First-principles data

At the r2SCAN+U level, ScMoI2Cl4 in Pmma shows a largest atomic moment of 2.14 μB, a magnetisation of 0.00 T and a lead of parallel spins over the best other order of -138 meV per magnetic atom.
According to r2SCAN+D4, Cl2OSe in P-1 has a volume of 25.4 Å³ per atom.
At the HSEsol level, AlCsPoTe in Fmmm shows a volume of 37.2 Å³ per atom.
According to r2SCAN+D4, O17P8 in P1 has a volume of 13.5 Å³ per atom.
According to PBE, Cs2O3Pb in Cmc21 has a formation energy of -1.18 eV per atom.
At the r2SCAN level, ZrBeGa in P63/mmc shows a shear modulus of 96.9 GPa and a Young's modulus of 232 GPa.
According to r2SCAN+rVV10, Gd(OH)2Cl·H2O in P21/m has a largest atomic moment of 6.88 μB, a magnetisation of 0.00 T and a lead of parallel spins over the best other order of -1 meV per magnetic atom.
At the r2SCAN level, AlCu4F15K4 in Pm shows an energy above competing phases of 21 meV/atom.
According to r2SCAN+rVV10, AgBa2GaO4 in P4/mmm has a formation energy of -2.20 eV per atom.
According to r2SCAN+U, Ba3NiOs2O9 in P-3m1 has a formation energy of -2.17 eV per atom.
At the PBE level, ScNbN2 in P63/mmc shows a density of 6.33 g/cm³, an energy above competing phases of -124 meV/atom, a cohesive energy of 7.06 eV/atom and a states at Fermi level of 0.00 per eV per atom.
At the PBEsol level, Cu2O7P2 in C2/m shows a formation energy of -1.61 eV per atom.
According to r2SCAN+U, double perovskite Ba2CoMoO6 has a calculated least direct gap of 2.19 eV.
According to r2SCAN, C2LiO6Rh in R-3 has a density of 4.19 g/cm³, an energy above competing phases of -48 meV/atom and a cohesive energy of 5.42 eV/atom.
According to HSE06, Li2BaAs2 in I4/mmm has a calculated least direct gap of 1.05 eV.
At the PBE level, Cs2GeLi2O4 in P-1 shows a formation energy of -1.80 eV per atom.